Computed values

scalar-relativistic PBE0 gives the Ni + Se system (two neutral atoms in free space) (lowest electronic state found, head-on collision, vs. center-of-mass energy) (remark: not checked against measurements) a distance of closest approach r0 at E = 1000 eV of 0.568 angstrom and a distance of closest approach r0 at E = 3000 eV of 0.3958 angstrom. scalar-relativistic CCSD(T) predicts that an isolated pair of neutral Fe and Rb atoms (lowest electronic state found, head-on collision, by centre-of-mass energy) (remark: not checked against measurements; less sure, as one determinant describes the pair poorly) has a distance of closest approach r0 at E = 10 eV of 1.574 angstrom. scalar-relativistic CCSD(T) predicts that the Li + Ir system (two neutral atoms in free space) (lowest electronic state found, head-on collision, vs. center-of-mass energy) (remark: not checked against measurements) has a distance of closest approach r0 at E = 300 eV of 0.535 angstrom, a distance of closest approach r0 at E = 1000 eV of 0.3528 angstrom and a distance of closest approach r0 at E = 3000 eV of 0.2213 angstrom. scalar-relativistic LDA predicts that the Li + Bi system (two neutral atoms in free space) (lowest electronic state found, head-on collision, vs. center-of-mass energy) (remark: not checked against measurements; lacks spin-orbit coupling, which matters here) has a distance of closest approach r0 at E = 1 eV of 1.817 angstrom, a distance of closest approach r0 at E = 3 eV of 1.652 angstrom, a distance of closest approach r0 at E = 10 eV of 1.352 angstrom, a distance of closest approach r0 at E = 30 eV of 1.076 angstrom and a distance of closest approach r0 at E = 100 eV of 0.801 angstrom. scalar-relativistic ωB97M-V predicts that an isolated pair of neutral Rh atoms (lowest electronic state found, head-on collision, by centre-of-mass energy) (remark: not checked against measurements) has a distance of closest approach r0 at E = 1000 eV of 0.692 angstrom and a distance of closest approach r0 at E = 3000 eV of 0.4944 angstrom. scalar-relativistic PBE0 predicts that an isolated pair of neutral Li and As atoms (lowest electronic state found, head-on collision, by centre-of-mass energy) (remark: not checked against measurements) has a distance of closest approach r0 at E = 1 eV of 1.685 angstrom, a distance of closest approach r0 at E = 3 eV of 1.521 angstrom, a distance of closest approach r0 at E = 10 eV of 1.208 angstrom, a distance of closest approach r0 at E = 30 eV of 0.915 angstrom, a distance of closest approach r0 at E = 100 eV of 0.659 angstrom and a distance of closest approach r0 at E = 300 eV of 0.4579 angstrom. scalar-relativistic ωB97M-V predicts that an isolated pair of neutral H atoms (lowest electronic state found, head-on collision, by centre-of-mass energy) (remark: not checked against measurements) has a distance of closest approach r0 at E = 1 eV of 0.3902 angstrom, a distance of closest approach r0 at E = 3 eV of 0.3572 angstrom, a distance of closest approach r0 at E = 10 eV of 0.2844 angstrom, a distance of closest approach r0 at E = 30 eV of 0.1916 angstrom and a distance of closest approach r0 at E = 100 eV of 0.0963 angstrom. scalar-relativistic CCSD(T) predicts that an isolated pair of neutral Li and O atoms (lowest electronic state found, head-on collision, by centre-of-mass energy) (remark: not checked against measurements) has a distance of closest approach r0 at E = 1 eV of 1.094 angstrom, a distance of closest approach r0 at E = 3 eV of 1.029 angstrom, a distance of closest approach r0 at E = 10 eV of 0.889 angstrom, a distance of closest approach r0 at E = 30 eV of 0.674 angstrom, a distance of closest approach r0 at E = 100 eV of 0.4312 angstrom and a distance of closest approach r0 at E = 300 eV of 0.2826 angstrom. scalar-relativistic ωB97M-V gives an isolated pair of neutral Se and Sn atoms (lowest electronic state found, head-on collision, by centre-of-mass energy) (remark: not checked against measurements) a distance of closest approach r0 at E = 1000 eV of 0.664 angstrom and a distance of closest approach r0 at E = 3000 eV of 0.4701 angstrom. scalar-relativistic CCSD(T) gives an isolated pair of neutral Al and Co atoms (lowest electronic state found, head-on collision, by centre-of-mass energy) (remark: not checked against measurements; less sure, as one determinant describes the pair poorly) a distance of closest approach r0 at E = 1 eV of 1.725 angstrom and a distance of closest approach r0 at E = 30 eV of 1.119 angstrom. scalar-relativistic LDA gives an isolated pair of neutral Fe and Lu atoms (lowest electronic state found, head-on collision, by centre-of-mass energy) (remark: not checked against measurements) a distance of closest approach r0 at E = 1000 eV of 0.628 angstrom and a distance of closest approach r0 at E = 3000 eV of 0.4557 angstrom. scalar-relativistic MP2 predicts that an isolated pair of neutral Ga and Lu atoms (lowest electronic state found, head-on collision, by centre-of-mass energy) (remark: not checked against measurements; less sure, as one determinant describes the pair poorly) has a distance of closest approach r0 at E = 3 eV of 1.921 angstrom and a distance of closest approach r0 at E = 10 eV of 1.658 angstrom.